DFT results

NiSi [Pmmn], (010) slab, 11.5 Å thick; DFT (r2SCAN); density of states within about 0.2 eV of the Fermi energy: 0.334 states/eV per atom
ordered Cs$_{0.5}$Li$_{0.5}$Br [P4/nmm], neutral Li vacancy, 32-atom host supercell, chemical potentials taken from the elemental phases; RPBE (remark: doubtful: it includes the strain energy of another functional's geometry); ΔE$_{f}$: 3.83 eV
TiGeSi, (010) film, thickness t ≈ 8 Å (ordered-cell indices), Sn substitution at the outermost Ge sites; PW91; density of states within about 0.2 eV of the Fermi energy: 0.645 states/eV per atom
rutile SnO$_{2}$ [P4$_{2}$/mnm], with +3% equibiaxial strain applied parallel to (001); DFT-PBE; a-axis lattice constant: 4.965 Å; c-axis lattice parameter: 3.189 Å; vs measured: unstrained SnO2 (cassiterite, P42/mnm): a = 4.73, c = 3.18 Å